DFT results

PBE0-D3(BJ)/SMD//B3LYP-D4 run on conversion of H2O2 and GeH(GeH3)3 to H2O and GeH(GeH3)2(OGeH3) in an aqueous medium, 1 molar in pure water, molecules treated as undissociated, explicit solvent omitted (remark: checked against only a few measurements) finished: G(products) − G(reactants) at 25 °C = -319.1 kJ/mol
r2SCAN-D4/SMD//B3LYP-D4 run on the aqueous reaction H3FO6Si4 (SMILES F[Si]12O[SiH]3O[SiH](O[SiH](O3)O1)O2) + H2O → H5FO7Si4 (SMILES O[SiH]1O[SiH]2O[SiH](O1)O[Si](O)(F)O2), undissociated molecules at 1 mol/L in pure water, no explicit solvent (remark: checked against only a few measurements) finished: G(products) − G(reactants) at 25 °C = -66.3 kJ/mol
PBE0-D3(BJ)/SMD//B3LYP-D4 run on reaction between H3PO4 and In(OH)2(SbH2)(H2O) in aqueous solution giving P(O)(OH)2(OIn(OH)2(H2O)) and SbH3, 1 molar in pure water, molecules treated as undissociated, explicit solvent omitted (remark: checked against only a few measurements) finished: G(products) − G(reactants) at 25 °C = 19.9 kJ/mol
PBE0-D3(BJ)/SMD//B3LYP-D4 run on conversion of H2O and Ge(GeH3)3(OGeH3) to GeH3(OH) and Ge(OH)(GeH3)3 in an aqueous medium, 1 molar in pure water, molecules treated as undissociated, explicit solvent omitted (remark: checked against only a few measurements) finished: G(products) − G(reactants) at 25 °C = -4.1 kJ/mol
ωB97M-V/C-PCM//B3LYP-D4 run on the aqueous reaction H2O + Sb(OH)2(OSb(OH)2) → Sb(OH)3 + Sb(OH)3, undissociated molecules at 1 mol/L in pure water, no explicit solvent (remark: checked against only a few measurements) finished: G(products) − G(reactants) at 25 °C = 4.5 kJ/mol
ωB97M-V/C-PCM//B3LYP-D4 run on conversion of H2O and SiH2(OH)(SiH2SiH3) to SiH2(OH)2 and Si2H6 in an aqueous medium, 1 molar in pure water, molecules treated as undissociated, explicit solvent omitted (remark: checked against only a few measurements) finished: G(products) − G(reactants) at 25 °C = -119.5 kJ/mol
LC-ωPBE-D3(BJ)/SMD//B3LYP-D4 run on the aqueous reaction HF + Ge(OH)(GeH3)3 → H2O + GeF(GeH3)3, undissociated molecules at 1 mol/L in pure water, no explicit solvent (remark: checked against only a few measurements; the continuum hydrates HF too weakly) finished: G(products) − G(reactants) at 25 °C = -31.9 kJ/mol
LC-ωPBE-D3(BJ)/SMD//B3LYP-D4 run on conversion of HF and Ge(SiH3)2(OSiH3)2 to GeF(SiH3)(OSiH3)2 and SiH4 in an aqueous medium, 1 molar in pure water, molecules treated as undissociated, explicit solvent omitted (remark: checked against only a few measurements; the continuum hydrates HF too weakly) finished: G(products) − G(reactants) at 25 °C = -57.7 kJ/mol
r2SCAN-D4/SMD//B3LYP-D4 run on conversion of HF and SiH(NH2)2(NHSiH3) to SiH3(NH2) and SiHF(NH2)2 in an aqueous medium, 1 molar in pure water, molecules treated as undissociated, explicit solvent omitted (remark: checked against only a few measurements; the continuum hydrates HF too weakly) finished: G(products) − G(reactants) at 25 °C = -86.9 kJ/mol
ωB97M-V/SMD//B3LYP-D4 run on aqueous reaction H10N6Si4 (SMILES N1[SiH]2N[SiH]3N[SiH]1N[SiH](N2)N3) + H3PO4 → H13N6O4PSi4 (SMILES N[SiH]1N[SiH]2N[SiH](N1)N[SiH](OP(=O)(O)O)N2), 1 molar in pure water, molecules treated as undissociated, explicit solvent omitted (remark: checked against only a few measurements) finished: G(products) − G(reactants) at 25 °C = -131.1 kJ/mol, reaction electronic energy = -189.8 kJ/mol
ωB97M-V/SMD//B3LYP-D4 run on the aqueous reaction H2O + Ge(OH)(GeH3)(SiH3)2 → GeH4 + Ge(OH)2(SiH3)2, undissociated molecules at 1 mol/L in pure water, no explicit solvent (remark: checked against only a few measurements) finished: G(products) − G(reactants) at 25 °C = -8.3 kJ/mol, reaction electronic energy = 10.2 kJ/mol
DLPNO-CCSD(T)/CBS//B3LYP-D4 plus ωB97M-V/SMD solvation run on conversion of Si(NH2)4 and H2O2 to NH3 and Si(NH2)3(OOH) in an aqueous medium, 1 molar in pure water, molecules treated as undissociated, explicit solvent omitted (remark: checked against only a few measurements) finished: G(products) − G(reactants) at 25 °C = -36.5 kJ/mol
PBE0-D3(BJ)/SMD//B3LYP-D4 run on conversion of H2O and SiH(GeH3)3 to SiH(OH)(GeH3)2 and GeH4 in an aqueous medium, 1 molar in pure water, molecules treated as undissociated, explicit solvent omitted (remark: checked against only a few measurements) finished: G(products) − G(reactants) at 25 °C = -32.9 kJ/mol
LC-ωPBE-D3(BJ)/SMD//B3LYP-D4 run on conversion of CH3C(O)OOH and Ge(OH)3(SiH3) to CH3COOH and Ge(OH)3(OSiH3) in an aqueous medium, 1 molar in pure water, molecules treated as undissociated, explicit solvent omitted (remark: checked against only a few measurements) finished: G(products) − G(reactants) at 25 °C = -445.7 kJ/mol
LC-ωPBE-D3(BJ)/SMD//B3LYP-D4 run on the aqueous reaction HF + SiCl(OH)2(OSiH3) → HCl + SiF(OH)2(OSiH3), undissociated molecules at 1 mol/L in pure water, no explicit solvent (remark: checked against only a few measurements; the continuum hydrates HF too weakly) finished: G(products) − G(reactants) at 25 °C = -41.2 kJ/mol
PBE0-D3(BJ)/SMD//B3LYP-D4 run on the aqueous reaction H2O2 + Si(OH)2(GeH3)2 → Si(OH)2(OOH)(GeH3) + GeH4, undissociated molecules at 1 mol/L in pure water, no explicit solvent (remark: checked against only a few measurements) finished: G(products) − G(reactants) at 25 °C = -69.9 kJ/mol
PBE0-D3(BJ)/SMD//B3LYP-D4 run on conversion of H2O and GeH(OH)(GeH3)2 to H2 and Ge(OH)2(GeH3)2 in an aqueous medium, 1 molar in pure water, molecules treated as undissociated, explicit solvent omitted (remark: checked against only a few measurements) finished: G(products) − G(reactants) at 25 °C = -11.7 kJ/mol
PBE0-D3(BJ)/SMD//B3LYP-D4 run on conversion of HCl and GeH2(GeH3)2 to GeHCl(GeH3)2 and H2 in an aqueous medium, 1 molar in pure water, molecules treated as undissociated, explicit solvent omitted (remark: checked against only a few measurements) finished: G(products) − G(reactants) at 25 °C = -49.4 kJ/mol
ωB97M-V/SMD//B3LYP-D4 run on the aqueous reaction H2F2O2Si2 (SMILES F[Si]1(F)O[SiH2]O1) + H2O → SiF2(OH)(OSiH2OH), undissociated molecules at 1 mol/L in pure water, no explicit solvent (remark: checked against only a few measurements) finished: G(products) − G(reactants) at 25 °C = -106.8 kJ/mol, reaction electronic energy = -131.2 kJ/mol
ωB97M-V/SMD//B3LYP-D4 run on aqueous conversion of H2SO4 and Si(OH)3(NHSiH3) into SiH3(NH2) and Si(OH)3(OS(O)2(OH)), 1 molar in pure water, molecules treated as undissociated, explicit solvent omitted (remark: checked against only a few measurements) finished: G(products) − G(reactants) at 25 °C = -23.0 kJ/mol, reaction electronic energy = -25.7 kJ/mol
DLPNO-CCSD(T)/CBS//B3LYP-D4 plus ωB97M-V/SMD solvation run on conversion of Si(OH)3(CH2NH2) and H2O to CH3(NH2) and Si(OH)4 in an aqueous medium, 1 molar in pure water, molecules treated as undissociated, explicit solvent omitted (remark: checked against only a few measurements) finished: G(products) − G(reactants) at 25 °C = -119.5 kJ/mol
ωB97M-V/C-PCM//B3LYP-D4 run on the aqueous reaction HF + H8O7Si5 (SMILES O[Si]12O[SiH2]O[SiH](O[SiH2]O1)O[SiH2]O2) → H9FO7Si5 (SMILES O[SiH2]O[SiH]1O[SiH2]O[Si](O)(F)O[SiH2]O1), undissociated molecules at 1 mol/L in pure water, no explicit solvent (remark: checked against only a few measurements) finished: G(products) − G(reactants) at 25 °C = -10.5 kJ/mol
ωB97M-V/C-PCM//B3LYP-D4 run on reaction between H2SO4 and Si(OH)(OSiH3)3 in aqueous solution giving Si(OH)(OSiH3)2(OS(O)2(OH)) and SiH3(OH), 1 molar in pure water, molecules treated as undissociated, explicit solvent omitted (remark: checked against only a few measurements) finished: G(products) − G(reactants) at 25 °C = 21.4 kJ/mol
PBE0-D3(BJ)/SMD//B3LYP-D4 run on conversion of NH2OH and Si(NH2)(NHSiH3)3 to NH3 and Si(ONH2)(NHSiH3)3 in an aqueous medium, 1 molar in pure water, molecules treated as undissociated, explicit solvent omitted (remark: checked against only a few measurements) finished: G(products) − G(reactants) at 25 °C = -35.3 kJ/mol